First-principles data

r2SCAN run on Y-Ru-Ir-Ga compound Y₂RuIrGa [Imm2] finished: B0 = 126 GPa
r2SCAN run on Hf-Ti-Zn-Ga compound HfTiZnGa [I4̄m2] finished: logarithmic volume derivative of the magnetic moment = 2.44, bulk modulus under hydrostatic loading = 118 GPa
r2SCAN run on Ba-In-Al compound BaInAl [Pnma] finished: ρλ figure of merit along the worst transport axis = 117 ×10⁻¹⁶ Ω m²
r2SCAN run on Cu₁₄ZnGe (copper zinc germanide) [Amm2] finished: Fermi-level DOS projected onto Cu 3d orbitals (per eV per Cu atom) = 0.11, Fermi-level DOS projected onto Zn 3d orbitals (per eV per Zn atom) = 0.011, Fermi-level DOS projected onto Ge 4s orbitals (per eV per Ge atom) = 0.092, Fermi-level DOS projected onto Ge 4p orbitals (per eV per Ge atom) = 0.46
r2SCAN run on Mg-In-Ga compound Mg₃In₂Ga₂ [P1̄] finished: hyperbolic bandwidth = 0.00 eV, absorptive part ε2 of the interband dielectric function averaged from 800 to 2500 nm = 72
r2SCAN run on samarium disilicate (Sm₂Si₂O₇) [P2₁/c] finished: electron effective mass along [010] = 1.1 mₑ, electron effective mass at 6° from the normal to the bc plane = 4.5 mₑ, electron effective mass me* at 6° from c = 5.8 mₑ
r2SCAN run on Ba-Pd-Pt-In compound BaPdPtIn₂ [P4/nmm] finished: unscreened Drude plasma frequency ħω_p = 4.38 eV, unscreened plasma energy (minimum over polarisation directions) = 2.89 eV, ħω of the lowest plasmon = 10.23 eV, localised surface plasmon Q factor (−ε1/ε2) for 633 nm light = 0.66, fraction of incident sunlight absorbed by an opaque specimen = 37 %, daylight transmission at 10 nm thickness = 39 %
r2SCAN+rVV10 run on CuGa₅Te₈ (copper gallium telluride) [P4̄2m] finished: C11 = 58.7 GPa, C12 = 32.4 GPa, C13 = 27.6 GPa, C33 = 58.6 GPa, C44 = 29.2 GPa, C66 = 34.7 GPa
r2SCAN run on Nd-Ir compound Nd₂Ir₇ [R3̄m] finished: ρλ figure of merit along the worst transport axis = 21.0 ×10⁻¹⁶ Ω m²
r2SCAN run on Rh-Pt-Cu-Zn compound RhPtCuZn [F4̄3m] finished: C11 = 236 GPa, C12 = 191 GPa, C44 = 118 GPa
r2SCAN run on La₂NiB₁₀ (lanthanum nickel boride) [Pbam] finished: L* value = 69, a* coordinate in CIELAB color space = 1, b* coordinate in CIELAB colour space = 8, CIELAB chroma C* = 8
r2SCAN run on Rb₂Zn₂OS₂ [C2/m] finished: average volume per atom = 22.0 A^3/atom
r2SCAN run on Mg-Mn-Pt compound MgMnPt₂ [I4/mmm] finished: unscreened Drude plasma frequency ħω_p = 4.39 eV, unscreened plasma energy (minimum over polarisation directions) = 3.98 eV, ħω of the lowest plasmon = 16.12 eV, localised surface plasmon Q factor (−ε1/ε2) for 633 nm light = 0.23, fraction of incident sunlight absorbed by an opaque specimen = 36 %, daylight transmission at 10 nm thickness = 20 %
r2SCAN run on Ba₄AgF₁₀ (barium silver fluoride) [R3̄m] finished: volumetric mass density = 5.08 g cm⁻³
HSE06 run on Mn₄Nb₂O₉ (manganese niobium oxide) [P3̄c1] finished: calculated E_gap = 3.52 eV
r2SCAN shifted to the HSE06 gap run on PbP₇ (lead phosphide) [P2₁/c] finished: calculated blueshift of the absorption onset from the bandgap = 0.47 eV, photon energy at which the direct absorption coefficient reaches 10 μm⁻¹ = 2.09 eV, direct absorption coefficient at 589 nm = 10 per μm, theoretical maximum power conversion efficiency of a 0.5 μm thick solar cell from direct absorption = 18.9 %